Calculated properties

Formula	Symmetry	Case	experiment	Method	Remark	Result
ZrTa5C6	P2/m	neutral C monovacancy (V_C) (site 3 of 4), supercell size: 24 atoms	-	DFT (r2SCAN)	-	DOS near EF (about ±0.4 eV) 0.317 states/eV per atom
TlCl	Fm-3m	(001) surface, 19.0 Å film	bulk TlCl (Pm-3m): band gap = 3.22 eV (indirect)	DFT-LDA	-	calculated energy band gap 2.61 eV
Hf2Pt3Pd3	P6_3/mmc	neutral antisite Pt on the Pd sublattice (Pt_Pd), relative to the pure elements, supercell of 32 atoms	-	DFT (r2SCAN)	-	ΔEf -0.31 eV
Pb5SnSe6	Amm2	2D sheet, N = 2 layers	-	r2SCAN+rVV10	-	average nearest-neighbour interatomic distance 2.785 Å; thickness excluding van der Waals radii 8.899 Å; mean interlayer distance 5.989 Å
Pd6AuIn8	R-3	-	-	PET-OMat-S (machine-learned potential)	-	lowest optical phonon frequency at Γ (imaginary shown as negative) 27.81 cm⁻¹
TiNi3Si4	Pmc2_1	-	-	DFT (r2SCAN)	-	formation energy from the elements -0.44 eV/atom
ScTiNi	Pnma	Zr at the Sc position (Zr_Sc), 1 out of 8	-	DFT (PBEsol)	-	DOS near EF (about ±0.4 eV) 0.877 states/eV per atom
NbW3Se4Te4	Pm	neutral Te monovacancy (V_Te) (site 2 of 4), relative to the pure elements, supercell of 24 atoms	-	r2SCAN+rVV10	-	ΔEf 2.90 eV
LaFeF6	Fm-3m	-	-	MACE-MPA-0 (machine-learned potential)	-	mean atomic volume 20.0 A^3/atom
(010)-oriented MnRh6Al5 surface	Cmmm	film thickness 6.3 Å	-	hybrid DFT (HSE06)	doubtful: it includes the strain energy of another functional's geometry	E_surf 2.27 J m⁻²
MoSTe	Pnma	-	-	r2SCAN+rVV10	-	calculated widest gap in the density of states around EF 0.921 eV; calculated energy of the lowest unoccupied state relative to the highest occupied state 0.921 eV
K2ThAu2Te4	C2/m	neutral Th monovacancy (V_Th), relative to the pure elements, supercell of 36 atoms	-	SCAN+rVV10	doubtful: it includes the strain energy of another functional's geometry	ΔEf 6.59 eV